According to the study of a defect (r2SCAN, against HSE06's band edges), a vanadium substitutional on silicon in SiO2 (space group Ibam) has a defect formation energy (DFE) with E_F at the center of the band gap, under defect-favoring growth conditions of 1.20 eV.

According to the study of a defect (r2SCAN, against HSE06's band edges), a copper interstitial defect in rankinite (Ca3Si2O7) has a defect formation energy (DFE) with E_F at the center of the band gap, under defect-favoring growth conditions of 2.05 eV and a ΔE_f of the interstitial (E_F at mid-gap, μ of the pure element) of 2.05 eV.